Simulation summary

formula	symmetry	system	method	result	experimental value
tetragonal CdRb₂GeSe₄	I4̄, tetragonal	-	DFT-PBEsol	strong-absorption onset (α = 10 μm⁻¹) 2.257 eV; R at 589 nm 26.76 %; refractive index n (λ = 589 nm) 3.135; k (589 nm) 0.160; refractive index n (λ = 193 nm) 1.770; k (193 nm) 1.755	-
hexagonal MgCdZnSe₃ (magnesium cadmium zinc selenide)	P6₃mc, hexagonal	at 1.5 GPa	SCAN0	strong-absorption onset (α = 10 μm⁻¹) 4.354 eV; R at 589 nm 15.19 %; refractive index n (λ = 589 nm) 2.277; k (589 nm) 0.000; refractive index n (λ = 193 nm) 2.864; k (193 nm) 1.264	-
MgPb3Se3Te	Pmm2	-	N12	strong-absorption onset (α = 10 μm⁻¹) 1.446 eV; R at 589 nm 54.73 %; refractive index n (λ = 589 nm) 5.872; k (589 nm) 2.159; refractive index n (λ = 193 nm) 1.335; k (193 nm) 1.644	-
ThRhAs	F-43m	-	TM	strong-absorption onset (α = 10 μm⁻¹) 1.289 eV; R at 589 nm 40.26 %; refractive index n (λ = 589 nm) 2.884; k (589 nm) 2.055; refractive index n (λ = 193 nm) 1.766; k (193 nm) 2.878	-
Mg4SSe2Te	Ama2	-	DFT-HSE06	strong-absorption onset (α = 10 μm⁻¹) 4.709 eV; R at 589 nm 13.73 %; refractive index n (λ = 589 nm) 2.177; k (589 nm) 0.000; refractive index n (λ = 193 nm) 2.508; k (193 nm) 1.774	-
rhombohedral Ag₃K₃SbAs	R3m, rhombohedral	at 6 GPa	SOGGA11	strong-absorption onset (α = 10 μm⁻¹) 1.648 eV; R at 589 nm 46.06 %; refractive index n (λ = 589 nm) 4.441; k (589 nm) 1.824; refractive index n (λ = 193 nm) 1.151; k (193 nm) 1.117	-
orthorhombic InB₃N₂P₂	Pmm2, orthorhombic	+1.5% biaxial strain in the (010) plane	HSEsol	strong-absorption onset (α = 10 μm⁻¹) 1.034 eV; R at 589 nm 32.58 %; refractive index n (λ = 589 nm) 3.105; k (589 nm) 1.253; refractive index n (λ = 193 nm) 2.172; k (193 nm) 0.690	-
rhombohedral calcium hexafluorosilicate (CaSiF₆)	R3̄, rhombohedral	-	DFT-r2SCAN	strong-absorption onset (α = 10 μm⁻¹) 9.882 eV; R at 589 nm 2.443 %; refractive index n (λ = 589 nm) 1.371; k (589 nm) 0.000; refractive index n (λ = 193 nm) 1.430; k (193 nm) 0.000	-
orthorhombic PdK₂Br₃Cl	Amm2, orthorhombic	-	DFT-PBEsol	strong-absorption onset (α = 10 μm⁻¹) 2.900 eV; R at 589 nm 13.73 %; refractive index n (λ = 589 nm) 2.177; k (589 nm) 0.024; refractive index n (λ = 193 nm) 1.882; k (193 nm) 0.368	-
tetragonal Ge₂SiN₄	I4̄2d, tetragonal	-2% uniaxial strain along [001]	evGW0@PBEsol	strong-absorption onset (α = 10 μm⁻¹) 6.092 eV; R at 589 nm 12.85 %; refractive index n (λ = 589 nm) 2.118; k (589 nm) 0.000; refractive index n (λ = 193 nm) 2.578; k (193 nm) 0.195	-
monoclinic HgAg₂SiSSe₃	Cm, monoclinic	-	r2SCAN-L	strong-absorption onset (α = 10 μm⁻¹) 1.822 eV; R at 589 nm 30.37 %; refractive index n (λ = 589 nm) 3.240; k (589 nm) 0.797; refractive index n (λ = 193 nm) 2.001; k (193 nm) 1.549	-
orthorhombic TaReTe₄ (tantalum rhenium telluride)	Pmma, orthorhombic	-	TASK	strong-absorption onset (α = 10 μm⁻¹) 1.175 eV; R at 589 nm 38.44 %; refractive index n (λ = 589 nm) 4.032; k (589 nm) 0.935; refractive index n (λ = 193 nm) 1.682; k (193 nm) 2.207	-
orthorhombic AgSbO₂	Pma2, orthorhombic	-	HSE06+D3(BJ)	strong-absorption onset (α = 10 μm⁻¹) 3.163 eV; R at 589 nm 20.32 %; refractive index n (λ = 589 nm) 2.642; k (589 nm) 0.000; refractive index n (λ = 193 nm) 1.887; k (193 nm) 1.272	-
cubic Ti₄Co₃IrP₄ (titanium cobalt iridium phosphide)	P4̄3m, cubic	-	TASK	strong-absorption onset (α = 10 μm⁻¹) 2.396 eV; R at 589 nm 44.56 %; refractive index n (λ = 589 nm) 5.014; k (589 nm) 0.068; refractive index n (λ = 193 nm) 1.732; k (193 nm) 1.957	-
β-lead dioxide	P4₂/mnm, tetragonal	+1% biaxial strain in the (001) plane	DFT-HSE06	strong-absorption onset (α = 10 μm⁻¹) 2.186 eV; R at 589 nm 18.05 %; refractive index n (λ = 589 nm) 2.379; k (589 nm) 0.442; refractive index n (λ = 193 nm) 1.740; k (193 nm) 0.957	unstrained PbO2 (P42/mnm): refractive index 2.3 (at 589 nm)
tetragonal AuAl₃In₂Se₈ (gold aluminum indium selenide)	P4̄, tetragonal	on the lattice of AgAl3In2Se8	DFT-r2SCAN	strong-absorption onset (α = 10 μm⁻¹) 2.689 eV; R at 589 nm 23.06 %; refractive index n (λ = 589 nm) 2.835; k (589 nm) 0.177; refractive index n (λ = 193 nm) 2.409; k (193 nm) 1.878	-
monoclinic Zn₂CdCa₃N₂As₂	Pm, monoclinic	-	DFT-HSE06	strong-absorption onset (α = 10 μm⁻¹) 2.367 eV; R at 589 nm 29.44 %; refractive index n (λ = 589 nm) 3.356; k (589 nm) 0.226; refractive index n (λ = 193 nm) 1.533; k (193 nm) 1.812	-
Ba3ZnSe4	R-3c	+1.6% uniaxial strain along [0001], other dimensions held	B1WC	strong-absorption onset (α = 10 μm⁻¹) 3.513 eV; R at 589 nm 16.50 %; refractive index n (λ = 589 nm) 2.368; k (589 nm) 0.000; refractive index n (λ = 193 nm) 2.278; k (193 nm) 1.838	-
tetragonal Bi₂CuNaO₂S₂	P4̄m2, tetragonal	-	r2SCAN+D3(BJ)	strong-absorption onset (α = 10 μm⁻¹) 2.395 eV; R at 589 nm 29.54 %; refractive index n (λ = 589 nm) 3.369; k (589 nm) 0.191; refractive index n (λ = 193 nm) 1.927; k (193 nm) 2.180	-
Cu2CoI4	Fmm2	-	mBJ	strong-absorption onset (α = 10 μm⁻¹) 1.599 eV; R at 589 nm 13.35 %; refractive index n (λ = 589 nm) 2.038; k (589 nm) 0.422; refractive index n (λ = 193 nm) 2.598; k (193 nm) 0.977	-
Na4AlGaF10	C2/m	-	DFT-r2SCAN	strong-absorption onset (α = 10 μm⁻¹) 7.975 eV; R at 589 nm 2.087 %; refractive index n (λ = 589 nm) 1.338; k (589 nm) 0.000; refractive index n (λ = 193 nm) 1.427; k (193 nm) 0.000	-
rhombohedral YNaSSe	R3m, rhombohedral	-	DFT-r2SCAN	strong-absorption onset (α = 10 μm⁻¹) 3.330 eV; R at 589 nm 18.67 %; refractive index n (λ = 589 nm) 2.522; k (589 nm) 0.000; refractive index n (λ = 193 nm) 2.260; k (193 nm) 1.709	-
monoclinic Pb₂Hf₂ZrO₈ (lead hafnium zirconium oxide)	C2/m, monoclinic	at 5 GPa	DFT-r2SCAN	strong-absorption onset (α = 10 μm⁻¹) 4.276 eV; R at 589 nm 14.64 %; refractive index n (λ = 589 nm) 2.239; k (589 nm) 0.000; refractive index n (λ = 193 nm) 2.606; k (193 nm) 1.329	-
chalcopyrite AgGaSe2	I-42d	+3.38% shear strain between [001] and [110]	DFT-PBEsol	strong-absorption onset (α = 10 μm⁻¹) 1.772 eV; R at 589 nm 34.91 %; refractive index n (λ = 589 nm) 3.549; refractive index n (λ = 193 nm) 1.845; k (193 nm) 2.098	unstrained AgGaSe2 (chalcopyrite, I-42d): refractive index 2.8
monoclinic CdAg₂SiS₂Se₂	C2, monoclinic	+1.6% biaxial strain in the (001) plane	r2SCANh	strong-absorption onset (α = 10 μm⁻¹) 3.226 eV; R at 589 nm 20.58 %; refractive index n (λ = 589 nm) 2.653; k (589 nm) 0.131; refractive index n (λ = 193 nm) 2.152; k (193 nm) 1.441	-
HfZr3O8	I-42m	+1.5% biaxial strain in the (100) plane	DFT-PBEsol	strong-absorption onset (α = 10 μm⁻¹) 4.486 eV; R at 589 nm 17.52 %; refractive index n (λ = 589 nm) 2.440; k (589 nm) 0.000; refractive index n (λ = 193 nm) 2.764; k (193 nm) 1.111	-
orthorhombic ordered Ba₀.₅Ca₀.₅Al₂Se₂Te₂	C222, orthorhombic	-	N12	strong-absorption onset (α = 10 μm⁻¹) 2.963 eV; R at 589 nm 24.77 %; refractive index n (λ = 589 nm) 2.982; k (589 nm) 0.000; refractive index n (λ = 193 nm) 1.597; k (193 nm) 2.164	-
rhombohedral ordered AlAs₀.₈₇₅Sb₀.₁₂₅	R3, rhombohedral	-	DFT (LDA)	strong-absorption onset (α = 10 μm⁻¹) 1.671 eV; R at 589 nm 45.79 %; refractive index n (λ = 589 nm) 4.828; k (589 nm) 1.288; refractive index n (λ = 193 nm) 0.964; k (193 nm) 2.657	-
monoclinic Ru₂As₃Bi	Pm, monoclinic	-	r2SCAN+rVV10	strong-absorption onset (α = 10 μm⁻¹) 1.024 eV; R at 589 nm 47.40 %; refractive index n (λ = 589 nm) 4.947; k (589 nm) 1.501; refractive index n (λ = 193 nm) 1.161; k (193 nm) 2.633	-
CaGe2O5	P-1	-	SCAN	strong-absorption onset (α = 10 μm⁻¹) 4.975 eV; R at 589 nm 9.867 %; refractive index n (λ = 589 nm) 1.916; k (589 nm) 0.000; refractive index n (λ = 193 nm) 2.179; k (193 nm) 0.378	-
beta-GaSe	P63/mmc	+0.5% uniaxial strain along [0001]	TASK	strong-absorption onset (α = 10 μm⁻¹) 3.864 eV; R at 589 nm 19.72 %; refractive index n (λ = 589 nm) 2.598; k (589 nm) 0.000; refractive index n (λ = 193 nm) 1.833; k (193 nm) 1.863	unstrained GaSe (phase not stated): refractive index 2.6 (mid-infrared)
CuAu-ordered copper indium sulfide	-	-1.6% biaxial strain in the (001) plane	rMS-RPBEl	strong-absorption onset (α = 10 μm⁻¹) 1.757 eV; R at 589 nm 26.64 %; refractive index n (λ = 589 nm) 2.890; k (589 nm) 0.790; refractive index n (λ = 193 nm) 1.960; k (193 nm) 1.745	unstrained CuInS2 (chalcopyrite, I-42d): refractive index 2.6